Simulation summary

- Si: the Si(001) surface with 1 Al, 2 O and 1 H added, structure 74ff8f: PBEsol energy from the start 0.86 eV
- HfO2: monoclinic HfO2 with 3 H added, in charge state +1, structure 283c1d: PBEsol energy from the start -1.20 eV